Simulation summary

Formula & Space group & Method & Result \\
\hline
YTa7O19 & P-6c2 & r2SCAN meta-GGA & shear modulus μ 56.7 GPa; tensile modulus 156 GPa; Poisson ratio 0.37; ρ 8.29 g/cm³; hydrostatic bulk modulus 201 GPa; universal anisotropy index (5G_V/GR + KV/KR − 6) 3.2 \\
hexagonal Ca₃In₅Br₁₂ & P6̄2m & r2SCAN+rVV10 & plasma energy ħω_p 1.26 eV; RMS Fermi velocity 3.34 ×10⁵ m/s; ρλ 106 ×10⁻¹⁶ Ω m²; lowest Drude plasma frequency 0.72 eV; largest principal plasma frequency 1.93 eV; electrical resistivity times electron mean free path (ρ·λ) for transport along the best axis 47.6 ×10⁻¹⁶ Ω m² \\
tetragonal AgPbF₄ & I4/mcm & HSE06 hybrid DFT & calculated Eg^dir 2.16 eV; calculated band gap including spin-orbit coupling 2.03 eV \\
tetragonal Ta₂WRh & P4/mmm & r2SCAN meta-GGA & real dielectric function ε1(633 nm) 5.4; imaginary part of the dielectric constant at a wavelength of 633 nm 50 \\
tetragonal Ra₂Fe₂OSe₂F₂ & I4/mmm & r2SCAN meta-GGA & calculated Eg^dir 0.82 eV; calculated band gap including spin-orbit coupling 0.82 eV \\
monoclinic C₂H₇I₃N₂O₂ & P2₁/c & r2SCAN+rVV10 & nearest-neighbour H–N distance 1.02 angstrom; nearest-neighbour C–H distance 1.10 angstrom; nearest-neighbour C–O distance 1.22 angstrom; nearest-neighbour H–I distance 2.76 angstrom; distance between nearest iodine atoms 2.94 angstrom \\
monoclinic SrVSi₂O₆ & C2/c & r2SCAN+U & TMF 173 K; asymptotic Curie temperature -176 K; spin-wave bandwidth 30 meV; maximum spin wave speed c_max 12 km/s; slowest magnon speed 2.0 km/s \\
cubic Cu₅FeO₈ & F4̄3m & r2SCAN+U & formation energy per atom -0.80 eV atom⁻¹ \\
β-tellurium dioxide & - & r2SCAN+SOC & spin splitting ΔEVB 0.00 meV; valence-band spin-splitting coefficient α 0.00 eV Å; SOC-induced conduction-band spin splitting 0.00 meV; conduction-band spin-splitting coefficient α 0.00 eV Å \\
Gd4Ni2Zn3 & P2/m & r2SCAN meta-GGA & Vzz(Ni) 5.85 ×10²¹ V/m²; EFG asymmetry parameter η at the Ni site 0.59; Ni NQCC (absolute value) 22.9 MHz; frequency of the uppermost Ni NQR line 12.1 MHz \\
triclinic C₁₂H₁₂N₄O₃ & P1̄ & r2SCAN+rVV10 & Pugh's ratio B/G 2.58; longitudinal sound velocity 4.00 km/s; shear wave velocity 2.02 km/s; average acoustic velocity 2.27 km/s; Debye temperature θD 326 K; minimum lattice thermal conductivity κ_min 1.0 W/mK \\
orthorhombic Ba₂FeS₃ & Pnma & r2SCAN+rVV10 & number of 5p electrons per barium atom in filled states 6.0; occupied Ba 5p band center relative to the valence band maximum -13.14 eV; number of 3d electrons per iron atom in filled states 6.4; occupied Fe 3d band center relative to the valence band maximum -3.27 eV; number of 3p electrons per sulfur atom in filled states 5.3; occupied S 3p band center relative to the valence band maximum -3.02 eV \\
monoclinic La₃Co₂Si₄ & C2/m & r2SCAN meta-GGA & density of states at the Fermi energy 0.43 per eV per atom \\
triclinic manganese hydrazinium sulfate (Mn(N₂H₅)₂(SO₄)₂) & P1̄ & r2SCAN+U+rVV10 & number of 3p electrons per sulfur atom in filled states 1.2; occupied S 3p band center relative to the valence band maximum -7.30 eV; number of 2p electrons per oxygen atom in filled states 4.9; occupied O 2p band center relative to the valence band maximum -4.08 eV \\
orthorhombic CeThTiN₄ & Cmcm & r2SCAN meta-GGA & electron effective mass along the a axis 2.0 m_0; electron m* (∥ c) 2.5 m_0; me*[010] 3.7 m_0 \\
Cs2RbCo(CN)6 & P21/c & r2SCAN meta-GGA & Vzz(Cs) -3.63 ×10²¹ V/m²; EFG asymmetry parameter η at the Cs site 0.86; Cs NQCC (absolute value) 0.301 MHz; frequency of the uppermost Cs NQR line 0.059 MHz; Vzz(Rb) -1.46 ×10²¹ V/m²; EFG asymmetry parameter η at the Rb site 0.81 \\
orthorhombic Ti₂BN & Cmcm & r2SCAN meta-GGA & K0 241 GPa \\
trigonal Pd₂CuGa₆ & P3̄m1 & r2SCAN meta-GGA & mean atomic volume 16.8 Å^3/atom \\
rhombohedral Pt₂AuIn₄ & R3̄m & r2SCAN meta-GGA & real dielectric function ε1(633 nm) -9.1; imaginary part of the dielectric constant at a wavelength of 633 nm 10 \\
monoclinic SrPb₂MnBr₈ & P2/m & r2SCAN+U+rVV10 & Vzz(Mn) 0.81 ×10²¹ V/m²; EFG asymmetry parameter η at the Mn site 0.34; Mn NQCC (absolute value) 6.43 MHz; frequency of the uppermost Mn NQR line 1.89 MHz \\
monoclinic GeV₂I₆ & C2/m & r2SCAN+U+rVV10 & μ0M 0.23 T \\
monoclinic Y₂AuGa₂ & C2/m & r2SCAN meta-GGA & lightness (L*) 74; CIELAB red-green coordinate a* 4; b* value 7; CIELAB chroma 8 \\
trigonal NaU(SO₄)₂·H₂O & P3₂21 & r2SCAN+U & calculated Eg^dir 2.64 eV; calculated band gap including spin-orbit coupling 2.38 eV \\
hexagonal Cu₂U₃S₇ & P6₃ & r2SCAN meta-GGA & conduction-band effective mass parallel to the ab plane 8.0 m_0; electron m* (∥ c) 4.5 m_0 \\
Hf2MnRu & P4/mmm & r2SCAN meta-GGA & resistivity × MFP, worst axis 22.4 ×10⁻¹⁶ Ω m² \\
tetragonal NbNi₉Sn₂ & P4/mmm & r2SCAN meta-GGA & Vzz(Nb) 2.52 ×10²¹ V/m²; EFG asymmetry parameter η at the Nb site 0.00; Nb NQCC (absolute value) 19.5 MHz; frequency of the uppermost Nb NQR line 3.25 MHz; Vzz(Sn) 1.09 ×10²¹ V/m²; EFG asymmetry parameter η at the Sn site 0.00 \\
monoclinic C₇H₄O₃Pb & P2₁/c & r2SCAN meta-GGA & r2SCAN-calculated gap in the absence of spin-orbit effects 2.90 eV \\
tetragonal BaSrTiO₄ & I4mm & r2SCAN meta-GGA & elastic tensor component C11 232 GPa; elastic tensor component C12 69.7 GPa; elastic tensor component C13 73.9 GPa; elastic tensor component C33 195 GPa; elastic tensor component C44 49.6 GPa; elastic tensor component C66 89.8 GPa \\
Ni2MnTe6 & C2/m & r2SCAN+rVV10 & plasma energy ħω_p 3.22 eV; RMS Fermi velocity 4.38 ×10⁵ m/s; ρλ 22.6 ×10⁻¹⁶ Ω m²; lowest Drude plasma frequency 2.56 eV; largest principal plasma frequency 3.80 eV; electrical resistivity times electron mean free path (ρ·λ) for transport along the best axis 17.0 ×10⁻¹⁶ Ω m² \\
tetragonal YAlO₂S & P4mm & r2SCAN meta-GGA & hole effective mass in the ab plane 0.87 m_0; effective hole mass along the crystallographic c axis 35 m_0 \\
V3Cr3Mn2 & Pmmm & r2SCAN meta-GGA & V 3d contribution to N(EF) in states per eV per V atom 0.62; Cr 3d contribution to N(EF) in states per eV per Cr atom 0.23; Mn 3d contribution to N(EF) in states per eV per Mn atom 0.28 \\
tetragonal Ca₂Cu₄AsP₃ & P4̄m2 & r2SCAN meta-GGA & imaginary dielectric function ε2 (interband only) at 0.5 eV 39; imaginary dielectric function ε2 (interband only) at 0.75 eV 20; imaginary dielectric function ε2 (interband only) at 1 eV 14; imaginary dielectric function ε2 (interband only) at 1.25 eV 7.9; imaginary dielectric function ε2 (interband only) at 1.5 eV 5.2; imaginary dielectric function ε2 (interband only) at 2 eV 3.8 \\